DFT results

## ordered GaAs0.5Sb0.5 (space group Pmm2), under biaxial strain of +2% in the (001) plane
PBE results
lattice constant a: 4.325 Å
lattice constant b: 13.02 Å
lattice constant c: 5.854 Å
density: 5.078 g/cm³
mean distance to the nearest neighbour: 2.573 Å
shortest distance from Sb to its first shell of neighbours: 2.661 Å

## CGeSn2 (space group P-4m2), P = 6 GPa
r2SCAN results
volume: 20.5 Å³ per atom

## CoS3Sb (space group P4mm)
PET-MAD-S 1.6 (machine-learned potential) results
volume: 19.4 Å³ per atom

## BrClCsISn (space group P4/mmm), uniaxially strained by +2.4% along [100]
r2SCAN results
electron effective mass: 0.11 electron masses

## SiSnTe (space group P4/nmm)
r2SCAN+rVV10 results
density of states within about 0.2 eV of the Fermi level: 0.370 states/eV per atom

## Ag5Cl2PS4 (space group Amm2), under biaxial strain of +0.8% in the (010) plane
GLLB-SC results
electron effective mass: 0.25 electron masses

## HfPbS3 (space group Pnma)
HSE06@PBE results
calculated smallest direct gap: 2.410 eV

## InAlN2 (space group P3m1)
PET-OMat-S (machine-learned potential) results
elastic constant C44: 61.89 GPa